{"compound": "AlLu₂N₄Y", "space_group": "#160", "method": "SevenNet-l3i5 (machine-learned potential)", "energy of formation [eV per atom]": -1.57}